r2SCAN+rVV10 run on Tl2UNpS6 (space group #14) finished: E_f = -1.18 eV atom⁻¹
r²SCAN run on Tl4Zn3F10 (space group #139) finished: E_f = -2.30 eV atom⁻¹
r²SCAN run on La3Al (space group #59) finished: E_f = -0.23 eV atom⁻¹
r²SCAN run on GdY3Ag4 (space group P4/mmm) finished: E_f = -0.31 eV atom⁻¹